First-principles data

Calculations on a (-112)-oriented surface of Hf3TiO8 in P-1, no. 2 (terminated by 2 O, with 3 O beneath) with DFT-r2SCAN yield a surface energy of 1.1 J/m2.

Calculations on an O vacancy (V_O) in Ruddlesden-Popper barium orthostannate (4e site (0, 0, 0.16)) with r2SCAN with HSE06 band edges (remark: further charges may be stable) yield a unpaired electrons (charge +2) of 0.00, a unpaired electrons (charge +1) of 1 and a unpaired electrons (charge 0) of 0.00.